DFT results

Within ωB97X-D3(BJ), gaseous NiBr2⁺ (doublet, rearranged, cation of: nickel dibromide) (remark: a ground state's spin is unsure) is found to have a shortest nickel–bromine distance of 2.268 Å and a bromine–nickel–bromine angle of 74 degrees.